{"compound": "gas-phase conversion of SiF₄ to SiF₃OCH₂CH₃ via protonolysis by CH₃CH₂OH with release of HF", "method": "transition-state theory with Eckart tunneling on CCSD(T)//ωB97X-D3(BJ)", "remark": "the same calculation in ωB97M-V missed its lab check on rates", "common logarithm of the high-pressure limiting rate coefficient in cm³ molecule⁻¹ s⁻¹ at 100 °C": -26.1, "common logarithm of the high-pressure limiting rate coefficient in cm³ molecule⁻¹ s⁻¹ at 200 °C": -23.6, "common logarithm of the high-pressure limiting rate coefficient in cm³ molecule⁻¹ s⁻¹ at 300 °C": -22.0, "common logarithm of the high-pressure limiting rate coefficient in cm³ molecule⁻¹ s⁻¹ at 400 °C": -20.8}
{"compound": "bilayer of GaSe-type GaInS2 (S-In-Ga-S from the bottom) on PtSe2 in AbC BaaB stacking", "system": "atomic planes listed from the bottom, A/B/C for anions, layers strained to share one in-plane unit cell", "method": "rev-vdW-DF2", "remark": "not checked against measurements", "valence band edge Ev relative to the vacuum above the top surface [eV]": -5.468, "E_CBM w.r.t. the vacuum above the top surface [eV]": -4.392}
{"compound": "aqueous conversion of [Fe(C5H11NO2S)(OH)(H2O)4]²⁺ (octahedral, sextet, ligand bound by 1 carboxyl O, protonated at amine N) to [Fe(C5H11NO2S)(OH)(H2O)2]²⁺ (octahedral, sextet, ligand bound by 1 amine N, 1 carboxyl O and 1 thioether S, protonated at carboxyl O)", "system": "balanced by liquid water; ligand, in any protonation state: L-methioninate", "method": "ωB97M-V/SMD//B3LYP-D4 with no outer waters", "remark": "not checked against measurements", "Gibbs energy change under standard-state conditions at 25 °C [kJ mol⁻¹]": 6.8}
{"compound": "bare anatase TiO2(101)", "system": "C atom (bonded to H, N and 2 C; one of 2 alike) of intact adsorbed SiH3(NiPr2), coverage 0.86 per nm²", "method": "HSE06 ΔSCF on r2SCAN+rVV10 geometries", "remark": "not checked against measurements", "core-level C 1s binding-energy shift (relative to C bonded to H, N and 2 C in gaseous SiH3(NiPr2)) [eV]": -0.25}
{"compound": "porous carbon-doped oxide (SiCOH) with a methyl-to-silicon ratio of 2:3 (Si₂₇C₁₈O₄₅H₅₄ supercell)", "system": "reaction Si-CH3 + H2S → Si-SH + CH4 of one molecule with one Si-CH3 bond, at one 1.84 Å bond picked as typical, with the attacked Si bonded to O at 1.62, O at 1.62, O at 1.64 and C at 1.84 Å, and the leaving C to H at 1.09, H at 1.09, H at 1.09 and Si at 1.84 Å at angles of 111°, 111° and 111° to the bond, at the transition state", "method": "r2SCAN+rVV10", "remark": "the glass is a bond-switching model", "imaginary vibrational frequency with the remaining glass atoms frozen [cm⁻¹]": 752, "r(Si_attacked–C_leaving) [Å]": 2.18, "Si···S separation of the attacked centre and the guest molecule's S [Å]": 2.56, "distance between the attacking molecule's sulfur and the transferring hydrogen [Å]": 1.80, "C···H distance (leaving atom to transferred atom) [Å]": 1.29}
{"compound": "antipolar orthorhombic (Pbca) HfO₂ doped with 12.5 cat.% Ce", "system": "epitaxially strained to the (001) plane of the polar phase at +2% biaxial strain, in its own lowest-energy orientation, single Hf₂₈Ce₄O₆₄ SQS", "method": "r²SCAN", "remark": "not checked against measurements", "shortest pseudocubic lattice parameter [Å]": 4.989, "bpc (apc ≤ bpc ≤ cpc) [Å]": 5.187, "long-axis lattice parameter of the pseudocubic cell [Å]": 5.395}
{"compound": "rutile SnO₂, clean (110) surface", "system": "ordered monolayer of the sulfonic acid C4H10O3S (R-SO3H → RSO3* + H*, R = butyl, H* on a surface anion), surface density 2.33 molecules per nm², 1 in each cell", "method": "r2SCAN+rVV10 on rev-vdW-DF2 geometries", "remark": "not checked against measurements; sensitive to the slab's thickness", "average reaction energy per adsorbate (uncoated surface and gas as reference, negative = favourable) [eV]": -3.74}
{"compound": "(CH₃)₂NNH₂(ads) → CH₃N(CH₂)NH₂(ads) + H(ads) on Rh(111) at a F precoverage of 9.9 nm⁻²", "system": "simulation cell of 1.01 nm² in the surface plane", "method": "harmonic transition-state theory on optB88-vdW//rev-vdW-DF2", "remark": "the same calculation in rev-vdW-DF2 missed its lab check on clean surfaces' barriers; any barrier to entering the layer is left out; may be too fast, as any rise to the separated fragments isn't counted", "log₁₀ of the reaction probability per gas-surface collision at 300 °C, without blocking by the layer": 0.0}
{"compound": "beta-Si₃N₄", "space_group": "P6₃/m, No. 176", "system": "Ge on the Si site adjacent to Ge on the Si site, overall spin moment 0 μB when the defect charge is 0, 1 μB when it is -1", "method": "r²SCAN", "remark": "one charge is never the lowest (negative U); the pair isn't bound at some charges", "mass-weighted displacement ΔQ between charge states 0 and -1 [amu^½ Å]": 2.70, "largest shift in atomic position between the relaxed 0 and -1 charge states [Å]": 0.26}
{"compound": "cleavage of the Si–Si bond in the Si cluster model Si(OH)₃-SiF₃ by aqueous OH⁻", "system": "microsolvated by 3 extra waters, 1 mol/L etchant, associative route", "method": "LC-ωPBE-D3(BJ)/SMD//B3LYP-D4", "remark": "this method missed its lab check", "Gibbs energy of the fourth transition state relative to the separated reactants (Si-O forms and 2 H transfers, 25 °C) [kJ/mol]": 11.2, "Gibbs free energy of the product complex relative to the separated reactants at 25 °C [kJ mol⁻¹]": -108.4}
{"compound": "amorphous GaZnO_x (Ga/Zn = 1/5)", "system": "O atom (bonded to 3 Zn at 1.90 to 1.93 Å), defect-free, melt-quenched sample 3", "method": "LAK on r2SCAN geometries", "remark": "such values missed their lab check; a learned potential made the glass", "¹⁷O QCC (C_Q) [MHz]": 4.03}
{"compound": "non-crystalline In–Ga–Zn oxide with [In]:[Ga]:[Zn] = 2:1:3", "system": "O atom (bonded to 2 In, 1 Ga and 1 Zn; 3.02 Å from the defect) at interstitial H (charge -1; as a hydroxyl; nearest metals Zn at 2.5 Å, Zn at 2.5 Å, In at 2.7 Å, Ga at 2.7 Å and Zn at 3.2 Å)", "method": "r²SCAN", "remark": "such values missed their lab check; a learned potential made the glass; it may ionize in a larger cell; metals trap two of the electrons, and in HSE06 such forms are almost never as stable as charge +1", "¹⁷O QCC (C_Q) [MHz]": 2.95, "electric field gradient asymmetry parameter": 0.55}
{"compound": "Mo–O bond-breaking reaction of MoO₂(OH)-OMoO₂OH (MoO₃ cluster model) in water with NH₂OH as the O-nucleophile", "system": "3 additional explicit water molecules, 1 M etchant, pathway in which the metal first binds the incoming group", "method": "PBE0-D3(BJ)/SMD//B3LYP-D4", "remark": "this method missed its lab check; the metal has fewer neighbors than in many solids, so may react far more easily than its film; the metal may hold too few waters; ωB97M-V's barriers on metals are below measured ones; forms with a further bridge, which can be much lower, were left out", "free energy of activation ΔG_act (25 °C, max. rise from reactants or any prior minimum) [kJ mol⁻¹]": 34.2, "log10(k_Eyring/s⁻¹) per bond at 25 °C with 1 mol/L etchant": 6.8}
{"compound": "wurtzite AlN", "space_group": "P6₃mc, No. 186", "system": "Ga on the Al site adjacent to an Al vacancy defect, charge -1, spin 1, about C1 symmetry, nucleus: Al with 4 N at 1.86 to 1.89 Å, 1.89 Å from the atom with the most spin", "method": "r2SCAN on HSE06 geometries", "²⁷Al quadrupolar coupling constant [MHz]": 3.86, "N↑ − N↓ in the atom's Voronoi cell [electrons]": 0.001}
{"compound": "α-quartz SiO₂(101̄0) with a vicinal silanol density of 7.6 nm⁻²", "system": "band of the O-H stretch of hydrogen-bonded OH bonded to Si (3 modes per cell) at the reacting site before the step O-H* + HfCl4 → O-HfCl3* + HCl, lateral cell size 1.3 nm²", "method": "rev-vdW-DF2", "remark": "such values missed their lab check in r2SCAN+rVV10", "intensity-weighted average harmonic wavenumber [cm⁻¹]": 3244}
{"compound": "the aqueous cleavage of the Si-C bond of SiF3-CH2NH2 (a cluster model of a low-k film, as made or after a plasma) by HF2⁻", "system": "3 further explicit waters, etchant at 1 mol/L, associative path", "method": "ωB97M-V/SMD//B3LYP-D4", "remark": "this method missed its lab check; no saddle was found, so a constrained structure stands in for it", "activation free energy from the separated reactants to the first transition state (Si–F bond formation) at 25 °C [kJ mol⁻¹]": 12.4}